1. hydroxylated rutile SnO2(110), with 4.7 terminal OH and 4.7 bridging OH per nm², after replacing 4.7 OH per nm² by Br, 1.29 nm² cell: r2SCAN+rVV10 (remark: sensitive to the slab's thickness) no. of broken back bonds (whole cell) 0
2. hydroxylated MgO(111), with 13.1 bridging OH per nm², after replacing 3.3 OH per nm² by F, 0.92 nm² cell: r2SCAN+rVV10 no. of broken back bonds (whole cell) 0
3. hexagonal La2O3(0001), initially bare, with 3.3 O per nm² each replaced by 2 F, 1.20 nm² cell: r2SCAN+rVV10 (remark: a rebuilt layer, which a real surface needn't reach) no. of broken back bonds (whole cell) 26
4. initially bare Au(111), after adsorbing 3.4 O per nm², 0.87 nm² cell: r2SCAN+rVV10 (remark: a rebuilt layer, which a real surface needn't reach) no. of broken back bonds (whole cell) 6
5. 8.2 S atoms nm⁻² on initially bare CoSi2(111) ending in a Si-Co-Si trilayer, 1.10 nm² cell: r2SCAN+rVV10 (remark: a rebuilt layer, which a real surface needn't reach) no. of broken back bonds (whole cell) 8